We ran r²SCAN on a neutral Sn-on-Au antisite (12-fold site) in Au7GaSn2Sb2 (I4/mmm) (24-atom cell, from the pure elements) and found that its formation enthalpy is 0.96 eV.
We ran r²SCAN on Sc4Li2AlGa3 (Amm2) and found that its average distance from Al to its 9 nearest neighbors is 2.839 Å.
We ran DFT-LDA on I substituting for Te in 1T-HfTe2 (P-3m1) (1 in 18) and found that its electronic density of states near the Fermi level (within about 0.4 eV) is 0.317 states/eV per atom.
We ran r²SCAN on a silver-on-platinum substitution (AgPt) (site 2 of 3) in Pt3Si (C2/m) (site fraction 1/24) and found that its unit cell dimension a is 7.683 Å, its unit-cell parameter b is 7.874 Å, its lattice constant c is 5.413 Å, its average nearest-neighbor distance at the 12-coordinate dopant site is 2.836 Å and its change in average atomic volume is 0.507 %.
When the (110) surface of Ag2BiSbSe4 (Imma) (11.4 Å film) is calculated with GGA-PBEsol, the calculated band gap is 0.42 eV.
We ran r²SCAN on Ba2SnBiO6 (Fm-3m) and found that its unit cell dimension a is 8.524 Å, its density ρ is 7.490 g/cm3, its mean NN distance is 2.268 Å and its average distance from Ba to its 12 nearest neighbors is 3.014 Å.
We ran DFT-LDA on Ba2MgSeO6 (Fm-3m) and found that its CBM effective mass is 0.30 m_0.
When BaSrSn3O8 (Cm) is calculated with PBEsol+D3, the volume is 15.6 A^3/atom.
When a slab cut parallel to the (101) plane of RhSn2 (about 11 Å thick, with lead in place of the outermost tin) is calculated with GGA-PBEsol, the mean NN distance is 2.701 Å, the geometric thickness (center to center of the outermost atoms) is 9.531 Å and the shortest interatomic distance between a substituted site and the remainder of the film is 2.782 Å.
We ran GGA-PBEsol on CaIn2 (P63/mmc) and found that its volume is 26.2 A^3/atom.
When Ra2LaOsO6 (Fm-3m) is calculated with r²SCAN (remark: not the ground state), the unit cell dimension a is 8.675 Å, the density ρ is 8.925 g/cm3, the mean NN distance is 2.232 Å and the smallest interatomic separation is 1.972 Å.
We ran PBEsol+U on PuOCl (P4/nmm) and found that its largest local magnetic moment (spin contribution) is 5.093 Bohr magnetons.
When a zirconium-on-titanium substitution (ZrTi) in TiRh5 (Cmmm) (site fraction 1/6) is calculated with HSE, the substitutional energy is -0.08 eV.
We ran MACE-MPA-0 (machine-learned potential) on Y6CoNiTe2 (Pm) and found that its bulk elastic modulus is 53 GPa.
When Ti6GaN (R-3) is calculated with GGA-PBEsol, the frequency of the lowest Γ-point optical mode (negative values denote imaginary frequencies) is 102.3 1/cm.
When CaCrF5 (C2/m) is calculated with r²SCAN, the unit cell dimension a is 7.551 Å, the unit-cell parameter b is 8.158 Å and the lattice constant c is 7.554 Å.
When a slab cut parallel to the (100) plane of BaSr8Ca4 (roughly 7 angstroms thick, using the ordered phase's crystallographic axes, outermost calcium atoms replaced by europium) is calculated with r²SCAN, the vacuum work function is 2.64 eV.
When a magnesium-on-gold substitution (MgAu) in NbAu2 (P6/mmm) (site fraction 1/18) is calculated with r²SCAN, the substitutional energy is -0.01 eV.
We ran r2SCAN+rVV10 on a two-dimensional crystal of GeSbSe (C2/m) (1 ML) and found that its valence band maximum below the vacuum level is 4.76 eV.
We ran r²SCAN on MoIr3 (P63/mmc) and found that its electronic density of states near the Fermi level (within about 0.2 eV) is 0.572 states/eV per atom.
We ran DFT-LDA on a neutral lanthanum monovacancy (VLa) in La2AgBi (P4/mmm) (32-site supercell) and found that its electronic density of states near the Fermi level (within about 0.4 eV) is 0.807 states/eV per atom.
We ran r²SCAN on a neutral boron monovacancy (v_B) (site 1 of 2) in ScV3B8 (P6/mmm) (48-site supercell) and found that its average outward relaxation of the first-neighbor shell around the defect is 0.027 Å and its largest displacement of a host atom is 0.059 Å.
We ran r²SCAN on the (100) face of LaPtGa2Al (Imm2) (17.0 Å slab) and found that its surface energy is 1.33 J m-2.
We ran PET-MAD-S 1.6 (machine-learned potential) on Hf2MoSi2 (P4/mbm) and found that its bulk elastic modulus is 161 GPa.
When Ta2Ru (P-3m1) is calculated with HSE, the electronic density of states near the Fermi level (within about 0.4 eV) is 0.279 states/eV per atom.
We ran GGA-PBEsol on the (10-10) face of Y3AuAl3Ge2 (P-62m) (18.1 Å slab) and found that its calculated band gap is 0.00 eV.
We ran SevenNet-0 (machine-learned potential) on the (110) face of MgPt5Zn4 (P4/mmm) (8.1 Å slab) and found that its surface energy is 1.24 J m-2.
When the (001) surface of Sc5PS4 (Immm) (9.1 Å film) is calculated with HSE, the electronic density of states near the Fermi level (within about 0.2 eV) is 0.488 states/eV per atom.
We ran MACE-MPA-0 (machine-learned potential) on TaV5N10 (Cm) and found that its bulk elastic modulus is 132 GPa.
When K substituting for Sr (site 2 of 2) in Sr3Fe2CoO9 (P-3m1) (1 in 9) is calculated with r2SCAN+rVV10 (remark: doubtful: the cells may differ in a second way, such as a distortion that only some of them made, so their differences needn't come from the stated change), the electronic density of states near the Fermi level (within about 0.4 eV) is 0.234 states/eV per atom, the spin polarization around the Fermi energy is -29.04 %, the net magnetic moment of the simulation cell (spin only) is 30.68 Bohr magnetons and the largest local magnetic moment (spin contribution) is 3.086 Bohr magnetons.
We ran GGA-PBEsol on LaRhGa4SiGe (P4mm) and found that its volume is 18.3 A^3/atom.
We ran optPBE-vdW on the (001) surface of CaNiGa2 (Cmcm) (6.9 Å film) (remark: doubtful: it includes the strain energy of another functional's geometry) and found that its surface energy is 1.13 J m-2.